{"compound": "Ag3In4Bi", "space_group": "Pm", "method": "r2SCAN meta-GGA", "density of states within about 0.2 eV of the Fermi level [states/eV per atom]": 0.342}
{"compound": "niobium cobalt nickel silicide Nb2CoNiSi2", "space_group": "R-3m", "method": "DFT (PBEsol)", "remark": "doubtful", "density of states within about 0.2 eV of the Fermi level [states/eV per atom]": 0.506}
{"compound": "ordered Ta1.5Nb1.5C2", "space_group": "P3m1", "method": "r2SCAN meta-GGA", "density of states within about 0.2 eV of the Fermi level [states/eV per atom]": 0.564}
{"compound": "Hf3Zr4Si", "space_group": "Pmm2", "method": "r2SCAN+rVV10", "density of states within about 0.2 eV of the Fermi level [states/eV per atom]": 0.933}
{"compound": "ordered Ba0.75Ca0.25", "space_group": "P63/mmc", "method": "DFT (PBE)", "density of states within about 0.2 eV of the Fermi level [states/eV per atom]": 1.759}
{"compound": "α-AuF6O2", "method": "DFT-LDA", "density of states within about 0.2 eV of the Fermi level [states/eV per atom]": 0.869}
{"compound": "copper gallium oxide CuGaO2", "space_group": "R3m", "system": "+1.2% equibiaxial strain in (10-10)", "method": "PBE+D3(BJ)", "density of states within about 0.2 eV of the Fermi level [states/eV per atom]": 0.343, "mean Fermi velocity [10⁵ m/s]": 1.775}
{"compound": "tantalum nitride TaN", "space_group": "P63/mmc", "system": "-4.5% equibiaxial strain in (0001)", "method": "DFT (PBEsol)", "density of states within about 0.2 eV of the Fermi level [states/eV per atom]": 0.177, "mean Fermi velocity [10⁵ m/s]": 6.217, "energy relative to the unstrained cell [meV/atom]": 119.7, "mean in-plane stress, positive in tension [GPa]": -43.62}
{"compound": "hafnium niobium oxide HfNbO4", "space_group": "P-4m2", "method": "PW91", "density of states within about 0.2 eV of the Fermi level [states/eV per atom]": 0.655}
{"compound": "intermetallic TiMoCu", "space_group": "F-43m", "system": "in the TiMoAl lattice", "method": "LAK", "density of states within about 0.2 eV of the Fermi level [states/eV per atom]": 0.198, "mean Fermi velocity [10⁵ m/s]": 3.028, "spin polarisation near the Fermi level [%]": 8.99, "largest spin moment on one atom [μB]": 1.725}
{"compound": "L12 LaSn3", "space_group": "Pm-3m", "system": "+2.25% uniaxial strain along [001], other dimensions held", "method": "DFT (PBEsol)", "remark": "doubtful", "density of states within about 0.2 eV of the Fermi level [states/eV per atom]": 0.609, "mean Fermi velocity [10⁵ m/s]": 5.987}
{"compound": "niobium telluride NbTe2", "system": "two-dimensional crystal, +1.2% equibiaxial in-plane strain", "method": "PBEsol+SOC", "density of states within about 0.2 eV of the Fermi level [states/eV per atom]": 1.015}